Computed values

formula	symmetry	theory	result
Sr3Pt7Cu2	R-3m	DFT (r2SCAN)	L* value 82; CIELAB a* 0.00; CIE 1976 b* coordinate 6; chroma C* 6
C₅H₅ClCuN₃O₂	No. 14	r2SCAN+rVV10	bulk-to-shear modulus ratio 2.99; P-wave velocity VP 3.61 km s⁻¹; sound velocity vT (shear mode) 1.74 km s⁻¹; vm 1.95 km s⁻¹; ΘD 264 K; κ_min 0.82 W/mK
Cs₂RbK₃F₆	No. 12	DFT (r2SCAN)	CBM effective mass 0.49 mₑ
BaSrAu₂Sb₂	No. 164	r2SCAN+rVV10	real permittivity ε′ at 633 nm 17; ε″(633 nm) 17
Ti6SnSb	Amm2	DFT (r2SCAN)	E_f -0.38 eV per atom
Ba₃Zn₃Si₂	No. 63	DFT (r2SCAN)	5d-projected local density of states at the Fermi level per eV per barium atom 0.70; 3d-projected local density of states at the Fermi level per eV per zinc atom 0.008; 3p-projected local density of states at the Fermi level per eV per silicon atom 0.37
C₁₂H₈F₂N₂	No. 14	r2SCAN+rVV10	per-atom electron population of the occupied C(2p) states 2.7; centre of gravity of the occupied C 2p states with respect to the top of the valence band -4.95 eV; per-atom electron population of the occupied H(1s) states 0.7; centre of gravity of the occupied H 1s states with respect to the top of the valence band -5.83 eV; per-atom electron population of the occupied N(2p) states 3.2; centre of gravity of the occupied N 2p states with respect to the top of the valence band -4.20 eV
ZrSnGe2O7	C2	hybrid DFT (HSE06)	calculated smallest direct gap 4.16 eV; calculated band gap with SOC 4.07 eV; calculated min. direct gap (incl. SOC) 4.13 eV
ScZr₂As₃	No. 12	DFT (r2SCAN)	mean atomic volume 21.0 Å³ per atom
La₁₀In₃Sn₃	No. 189	DFT (r2SCAN)	calculated band gap Eg 0.00 eV
Y₃Mg₃Ir₂Zn	No. 189	DFT (r2SCAN)	reflectance at a wavelength of 450 nm 57 %; reflectance at a wavelength of 550 nm 59 %; reflectance at a wavelength of 633 nm 62 %; reflectance at a wavelength of 650 nm 63 %
Ba3LaTa2O9	P-3m1	DFT (r2SCAN)	5d-projected local density of states at the Fermi level per eV per barium atom 0.16; 5d-projected local density of states at the Fermi level per eV per lanthanum atom 0.50; 4f-projected local density of states at the Fermi level per eV per lanthanum atom 0.049; 5d-projected local density of states at the Fermi level per eV per tantalum atom 1.23; 2p-projected local density of states at the Fermi level per eV per oxygen atom 0.030
TiNbMn	No. 74	DFT (r2SCAN)	L* value 82; CIELAB a* 0.00; CIE 1976 b* coordinate 6; chroma C* 6
C16H12CdO5	P2/c	r2SCAN + spin-orbit coupling	valence-band spin-splitting energy 0.00 meV; spin-splitting parameter α of the valence band 0.00 eV Å; conduction-band spin splitting 0.00 meV; coefficient α of the linear-in-k spin splitting in the conduction band 0.00 eV Å
C₂₀H₂₄N₄O₈	No. 2	r2SCAN+rVV10 shifted to the HSE06 gap	long-wavelength refractive index 1.73; optical dielectric constant 3.01; real refractive index (589 nm) 1.78; birefringence in the long-wavelength limit 0.371; birefringence Δn at 589 nm 0.427; constringence 19
TiCoRuAl	No. 216	DFT (r2SCAN)	E(VB) − E(VB−1) 0.00 eV